Simulation summary

With PBEsol, we obtain for cubic TiNb15 [Pm-3m] (biaxially strained by +0.8% in the (110) plane) an average volume per atom of 17.5 Å3/atom.
Calculations on trigonal BaY2Se3 [P-3m1] (ordered, space group P-3m1) with r2SCAN+rVV10 (remark: doubtful: it includes the strain energy of another functional's geometry) yield an energy relative to the ordered C2/m structure of 20.98 meV per atom.
Calculations on PH3 [Ama2] with sX-LDA yield a theoretical VBM–CBM gap of 4.45 eV.
Calculations on tetragonal MgHgPb2As4 [I-4] (biaxially strained by -0.5% in the (001) plane) with r2SCAN yield a unit-cell edge length a of 6.163 angstrom, a c of 12.45 angstrom, a density of 6.596 g/cc, a mean nearest-neighbour distance of 2.647 angstrom, a d_min(As–first shell) of 2.616 angstrom and a maximum distance from As to its first-shell neighbors of 2.722 angstrom.